{"compound": "fluorine-on-oxygen substitutional defect in InGaZnO4 (amorphous)", "system": "O site with Zn–O = 1.91 Å and In–O = 2.09, 2.18, 2.27 Å before defect formation", "method": "HSE06", "remark": "a learned potential made the glass; not checked against measurements; one site in one model", "trap depth Ec − Et (−1/+1) [eV]": -0.41}